DFT results

Task: estimate the r2SCAN+rVV10 result for a freestanding Hf₀.₅Zr₀.₅O₂ membrane with (101) faces and 6 cation layers, derived from the tetragonal P42/nmc polymorph (Miller indices referred to a 3.6 × 3.6 × 5.2 Å cell, alternating Hf and Zr planes, clean surface) (remark: not checked against measurements; the k-mesh can miss a band edge).
Answer: IP (average of both sides) 7.13 eV, average electron affinity (EA) of the top and bottom surfaces 2.76 eV and calculated energy gap (counting any surface states) 4.4 eV

Task: estimate the r2SCAN+rVV10 result for a free-standing (100) film of 6 cation layers cut from polar orthorhombic (Pca21) HfO2 (polar axis c, with 2 HCl taken up on each face per 25 Å² cell) (remark: not checked against measurements; sensitive to the arrangement of H; the k-mesh can miss a band edge).
Answer: IP (average of both sides) 7.92 eV, average electron affinity (EA) of the top and bottom surfaces 3.84 eV and calculated energy gap (counting any surface states) 4.1 eV

Task: estimate the one-shot HSE06 on r2SCAN+rVV10 orbitals and geometries result for a freestanding ZrO₂ membrane with (100) faces and 12 cation layers, derived from the monoclinic P21/c polymorph (unpassivated) (remark: this method missed its lab check; the k-mesh can miss a band edge).
Answer: ionization energy from the bulk VBM averaged over both surfaces 8.50 eV